According to HSE, a lanthanum substitutional on zirconium next to a tungsten substitutional on hafnium (La_Zr–W_Hf) in HfZrO₄ (hafnium zirconium oxide) in Pc, #7 (polar orthorhombic phase, Hf and Zr in alternate (001) planes, charge -2, spin 3/2, about C1 symmetry, nucleus: W with 6 O at 2.05 to 2.21 Å, part of the defect and with the most spin) (remark: transition-metal guests' couplings missed their lab check; much of the isotropic part may be the PAW potential's error; the PAW potential made test molecules' isotropic parts too large; the orbital term is left out, and may be large; the isotropic part lacks core polarization; in a test radical the isotropic part was over 25% off the all-electron value) has a principal ¹⁸³W hyperfine value (smallest in size) of -113 MHz, a principal ¹⁸³W hyperfine value (middle in size) of -117 MHz and a principal ¹⁸³W hyperfine value (largest in size) of -124 MHz.